Calculations on a Ga atom (bonded to 3 C, and to 3 Co of the surface) of intact adsorbed GaMe3 on bare (0001)-oriented cobalt surface (surface coverage 1.19 nm⁻²) with RPBE ΔSCF on r2SCAN+rVV10 geometries (remark: not checked against measurements; at best metastable, as a reacted form is lower) yield a core-level Ga 2p3/2 binding-energy shift (relative to Ga bonded to 3 C in gaseous GaMe3, after adding the adsorbate-free surface's work function) of -2.51 eV.
Calculations on a Ga atom (bonded to 2 C and Cl, and to O of the surface) of intact adsorbed GaMe2Cl on SiO2(101) (α-cristobalite, single SiOH: 4.9 nm⁻²) (surface coverage 0.61 nm⁻²) with HSE06 ΔSCF on r2SCAN+rVV10 geometries (remark: not checked against measurements) yield a core-level Ga 2p3/2 binding-energy shift (relative to Ga bonded to 2 C and Cl in gaseous GaMe2Cl) of -1.07 eV.
With PBEsol ΔSCF on r2SCAN+rVV10 geometries, we obtain for a surface Ga atom (bonded to H and 3 N; 0.2 Å above the adsorbate-free surface's top heavy atom) beside the adsorbed product of the step H2 → H* + H* (H2 dissociates at a bond to H) on bare GaN(10-10) (coverage 1.01 per nm²) (remark: its lab check passed, but had no case like this; the product may have lower forms) a core-level Ga 2p3/2 binding-energy shift (relative to the substrate's own line) of 0.26 eV.
Calculations on a surface Ga atom (bonded to 4 O, and to F of the adsorbate; 1.9 Å below the adsorbate-free surface's top heavy atom) beside reacted HF (split into F (on Ga) and H2O (with OH from the slab, with no bond to the surface)) on hydroxylated β-Ga2O3(010) (5.8 terminal OH/nm², 5.8 bridging OH/nm²) (surface coverage 0.73 nm⁻²) with HSE06 ΔSCF on r2SCAN+rVV10 geometries (remark: its lab check passed, but had no case like this; other products may be lower) yield a core-level Ga 2p3/2 binding-energy shift (relative to the substrate's own line) of 0.36 eV.
Calculations on a surface Ga atom (bonded to 3 As, and to As of the adsorbate; 0.5 Å below the adsorbate-free surface's top heavy atom) beside intact adsorbed AsH3 on pristine GaAs(110) (surface coverage 0.74 nm⁻²) with PBEsol ΔSCF on r2SCAN+rVV10 geometries (remark: its lab check passed, but had no case like this) yield a core-level Ga 2p3/2 binding-energy shift (relative to the substrate's own line) of 0.17 eV.
With HSE06 ΔSCF on r2SCAN+rVV10 geometries, we obtain for a surface Ga atom (bonded to 3 As, and to C of the adsorbate; 0.7 Å below the adsorbate-free surface's top heavy atom) beside intact adsorbed CO on pristine In0.5Ga0.5As(110) (surface coverage 0.69 nm⁻²) (remark: its lab check passed, but had no case like this; the alloy is an ordered stand-in) a core-level Ga 2p3/2 binding-energy shift (relative to the substrate's own line) of 0.26 eV.
With PBEsol ΔSCF on r2SCAN+rVV10 geometries, we obtain for a surface Ga atom (bonded to 3 O, and to N of the adsorbate; 1.1 Å below the adsorbate-free surface's top heavy atom) beside the adsorbed product of the step O-Hf(NEtMe)3* + H2O → O-Hf(NEtMe)2(OH)* + HNEtMe (earlier: Hf(NEtMe)4 binds at O-H and loses NEtMe as HNEtMe) on amorphous InGaZnO4 surface with OH at an areal density of 6.9 nm⁻² (surface coverage 0.86 nm⁻²) (remark: its lab check passed, but had no case like this; one small patch, and a learned potential made the glass; the surface is metastable, as it has a lower form; the product may have lower forms) a core-level Ga 2p3/2 binding-energy shift (relative to the substrate's own line) of 0.22 eV.
Calculations on a Ga atom (bonded to 3 N, and to O of the surface) of intact adsorbed Ga(NMe2)3 on hydroxylated α-Al2O3(0001) termination with 15.3 μ-OH/nm² (surface coverage 0.73 nm⁻²) with PBEsol ΔSCF on r2SCAN+rVV10 geometries (remark: not checked against measurements) yield a core-level Ga 2p3/2 binding-energy shift (relative to Ga bonded to 3 N in gaseous Ga(NMe2)3) of -1.07 eV.